Simulation summary

Formula	System	Theory	Remark	IR intensity per cell with the field normal to the surface [km/mol]
α-cristobalite SiO2(101) slab bearing 4.9 single silanols (≡Si-OH) per square nanometer of surface	band of the bend of OH bonded to Si (mixed with the Si-O stretch of O bonded to Hf and Si; one mode per cell) at the reacting site after the step O-Hf(OMe)3* → O-HfH(OMe)2* + H2C=O (earlier: Hf(OMe)4 monomer binds at O-H and loses OMe as MeOH), cell area 1.6 nm²	rev-vdW-DF2	not checked against measurements; the product may have lower forms	140
pristine Si(001)(2×1)	band of the As-H stretch of AsH2 bonded to Ge (the lower in wavenumber of 2 such; one mode per cell) at the reacting site after the step AsH3(g) → AsH2* + H* (at neighbouring atoms of two dimers in one row (bare Ge and bare Ge)), cell area 2.4 nm²	DFT (PBEsol)	not checked against measurements; the product may have lower forms	6.1